{"compound": "Cs2Ag2F9", "space_group": "P422", "method": "DFT-r2SCAN", "largest site-resolved magnetic moment [μB]": 0.40, "μ_0M_s [T]": 0.00, "min(E_non-FM) − EFM [meV per magnetic atom]": -2}
{"compound": "Be4Ni3Fe", "space_group": "P4/mmm", "method": "DFT-r2SCAN", "ρ [g/cm3]": 6.34, "signed distance to the hull of all other phases (positive above) [meV per atom]": 53, "cohesive energy of the solid [eV per atom]": 4.57, "D(EF) [per eV per atom]": 0.23}